* BaSrNiWO6 (F-43m): r²SCAN (remark: doubtful: the cell and its end members may not have kept one structure) Ba₂NiWO₆–Sr₂NiWO₆ mixing energy (Fm-3m endmembers as reference) 7.061 meV per atom